Calculated properties

formula & system & theory & result \\
\hline
planar-constrained hexagonal h-GaN with 8.33% of the cations replaced by Gd & clamped to the wurtzite phase's (0001) plane at -1% biaxial strain, one quasi-random Ga44Gd4N48 cell & r²SCAN+rVV10 & effective coordination number of gallium 3.1; mean bond length at Ga sites 1.847 Å; effective coordination number of gadolinium 4.2; mean bond length at Gd sites 2.213 Å; effective coordination number of nitrogen 2.9; mean bond length at N sites 1.849 Å \\
GaN in the flat-layer P6_3/mmc-type hexagonal structure (planarity imposed), with Mg on 12.5% and Zr on 12.5% of cation sites & stress-free, one quasi-random Ga36Mg6Zr6N48 cell & r²SCAN+rVV10 & effective coordination number of gallium 3.7; mean bond length at Ga sites 1.968 Å; effective coordination number of zirconium 4.4; mean bond length at Zr sites 2.098 Å; effective coordination number of magnesium 4.3; mean bond length at Mg sites 2.102 Å \\
layered hexagonal (held flat) GaN with Yb on 16.7% of the cation sites & stress-free, one quasi-random Ga40Yb8N48 cell & r²SCAN+rVV10 & effective coordination number of gallium 3.6; mean bond length at Ga sites 1.965 Å; effective coordination number of ytterbium 4.7; mean bond length at Yb sites 2.206 Å; effective coordination number of nitrogen 3.6; mean bond length at N sites 1.992 Å \\
Ga-substituted m-phase ZrO$_2$ (P21/c) with a Ga cation fraction of 6.25% and a compensating O-vacancy fraction of 1.56% & clamped to the polar phase's (001) plane at +1% biaxial strain, in its own lowest orientation, one quasi-random Zr30Ga2O63 cell & r²SCAN+rVV10 & effective coordination number of gallium 5.1; mean bond length at Ga sites 1.973 Å; effective coordination number of zirconium 6.6; mean bond length at Zr sites 2.128 Å; effective coordination number of oxygen 3.3; mean bond length at O sites 2.120 Å \\
wurtzite GaN alloyed with In at 4.17% of the cation sites & stress-free, one quasi-random Ga46In2N48 cell & r²SCAN+rVV10 & effective coordination number of gallium 4.0; mean bond length at Ga sites 1.946 Å; effective coordination number of indium 4.0; mean bond length at In sites 2.110 Å; effective coordination number of nitrogen 4.0; mean bond length at N sites 1.950 Å \\
wurtzite GaN alloyed with Y at 33.3% of the cation sites & (0001) film at +1% biaxial strain, one quasi-random Ga32Y16N48 cell & r²SCAN+rVV10 & effective coordination number of gallium 3.9; mean bond length at Ga sites 1.980 Å; effective coordination number of yttrium 4.1; mean bond length at Y sites 2.242 Å; effective coordination number of nitrogen 3.6; mean bond length at N sites 2.029 Å \\
polar orthorhombic (Pca21) Hf$_{0.5}$Zr$_{0.5}$O$_2$ with Ga on 6.25% of the cation sites and compensating vacancies on 1.56% of the O sites & clamped to the polar phase's (001) plane at +1% biaxial strain, in its own lowest orientation, one quasi-random Hf15Zr15Ga2O63 cell & r²SCAN+rVV10 & effective coordination number of gallium 4.9; mean bond length at Ga sites 1.963 Å; effective coordination number of hafnium 6.6; mean bond length at Hf sites 2.130 Å; effective coordination number of zirconium 6.5; mean bond length at Zr sites 2.138 Å \\
scandium-doped wurtzite GaN, 33.3% of cation sites, column-ordered along the c direction & stress-free, Ga32Sc16N48 cell & r²SCAN+rVV10 & effective coordination number of gallium 4.0; mean bond length at Ga sites 1.957 Å; effective coordination number of scandium 4.0; mean bond length at Sc sites 2.080 Å; effective coordination number of nitrogen 3.9; mean bond length at N sites 1.990 Å \\
Ga,F-codoped polar orthorhombic ZrO$_2$ (Pca2₁) with Ga on 12.5% of cation sites and F on 6.25% of anion sites & stress-free, one quasi-random Zr28Ga4O60F4 cell & r²SCAN+rVV10 & effective coordination number of gallium 5.1; mean bond length at Ga sites 1.972 Å; effective coordination number of zirconium 6.4; mean bond length at Zr sites 2.131 Å; effective coordination number of oxygen 3.2; mean bond length at O sites 2.108 Å \\
B1-phase GaN with In occupying 16.7% of cation sites & stress-free, one quasi-random Ga40In8N48 cell & r²SCAN+rVV10 & effective coordination number of gallium 5.8; mean bond length at Ga sites 2.121 Å; effective coordination number of indium 5.9; mean bond length at In sites 2.234 Å; effective coordination number of nitrogen 5.8; mean bond length at N sites 2.136 Å \\
monoclinic (P21/c) ZrO2 with Ga on 12.5% of the cation sites and Nb on 12.5% of the cation sites & stress-free, one quasi-random Zr24Ga4Nb4O64 cell & r²SCAN+rVV10 & effective coordination number of gallium 5.3; mean bond length at Ga sites 1.990 Å; effective coordination number of zirconium 6.5; mean bond length at Zr sites 2.128 Å; effective coordination number of niobium 6.1; mean bond length at Nb sites 2.023 Å \\